monoclinic BiSbSc2Se6 (Cm) / r²SCAN+D3(BJ) / electron effective mass m*: 0.64 m₀
monoclinic InY8Zn2 (C2/m) / DFT (PBEsol) / mean atomic volume: 27 Å^3/atom
Sc2CoAl3 (P63/mmc), neutral Al-on-Co antisite, 36-atom cell, from the pure elements / AM05 (remark: doubtful: it includes the strain energy of another functional's geometry) / defect formation enthalpy ΔH_f: 0.3 eV
tetragonal Al2NP (P4/mmm) / HSEsol / theoretical E_g: 0.0 eV
rhombohedral ordered Mg0.5Cd0.5Se0.25Te0.75 (R3m) / HISS / theoretical largest eigenvalue gap in the neighborhood of the Fermi level: 1.882 eV / theoretical ε(lowest unoccupied) − ε(highest occupied): 1.882 eV
BaCrO4 (I41/amd), (110) surface, 8.3 Å film / HSE06 hybrid DFT / mean nearest-neighbour (NN) spacing: 1.811 angstrom / vertical distance between the film's topmost and bottommost nuclei: 7.413 angstrom / minimum interatomic distance: 1.615 angstrom
tetragonal Ag2LiSbSe4 (I-4), cadmium substituting for silver (site 2 of 2), site fraction 1/8 / vdW-DF-C09 (remark: doubtful) / net μ_spin per cell: 0.000 Bohr magnetons / largest local spin magnetic moment μ_spin: 0.000 Bohr magnetons
Li2TiN2 (P-3m1), (11-20) surface, 9.1 Å film / HSE12s / theoretical minimum direct energy gap: 2.719 eV
orthorhombic Hf3Ir6Sc2Y (Immm) / r2SCAN meta-GGA / mean nearest-neighbour (NN) distance of yttrium for a coordination number of 14: 3.064 angstrom
Li3YAs2 (C2/m), Se substituting for As, 1 in 8 / r²SCAN+D3(BJ) / theoretical largest eigenvalue gap in the neighborhood of the Fermi level: 0.561 eV / theoretical ε(lowest unoccupied) − ε(highest occupied): 0.000 eV
orthorhombic Pd3S (Cmcm), phosphorus substituting for sulfur, 12.5% P doping / HSE06 hybrid DFT / electronic density of states near the Fermi level (within about 0.4 eV): 0.308 states/eV per atom
orthorhombic Cd2HgSe2Te (Imm2), (010) slab, 11.1 Å slab / HSE12+SOC (remark: doubtful: it includes the strain energy of another functional's geometry) / surface energy per unit area: 0.2 J/m²
WMo15 (Cmmm), neutral H interstitial, 32-atom cell / r2SCAN meta-GGA / max. displacement of host atoms: 0.079 angstrom
tetragonal ordered Sr0.5Ca0.5RhGe (P4mm), lead substituting for germanium (site 2 of 2), 25% Pb doping / HSE06 hybrid DFT / electronic density of states near the Fermi level (within about 0.4 eV): 0.443 states/eV per atom
tetragonal Ag8Al (I4/mmm), (001) slab, 6.1 Å slab / SG4 / work function: 4.3 eV
TiMo3 (Cmmm), (100) surface, 9.4 Å film / DFT-LDA / electronic density of states near the Fermi level (within about 0.2 eV): 1.060 states/eV per atom